Computed values

Q: What does PET-OMat-S+D3(BJ) (machine-learned potential) give for Cd4Ca4As3PCl4 in P-6m2?
A: The enthalpy of formation is -1.13 eV atom⁻¹.

Q: What does PBE give for the HfTaN2 (11-20) surface in P-6m2 (4.5 Å slab) (remark: doubtful: it includes the strain energy of another functional's geometry)?
A: The surface energy per unit area is 2.45 J m-2.

Q: What does vdW-DF-C09 give for Sb substituting for S (site 1 of 4) in Zn3S2Se in Cm (12.5% Sb) (remark: doubtful)?
A: The net spin magnetization integrated over the cell is 0.305 Bohr magnetons and the maximum spin magnetic moment on a single atom is 0.136 Bohr magnetons.

Q: What does r2SCAN give for a Zn_Pt center in B19 TiPt in Pmma (1 out of 16)?
A: The D(E) averaged from about 0.4 eV below to about 0.4 eV above EF is 0.882 states/eV per atom.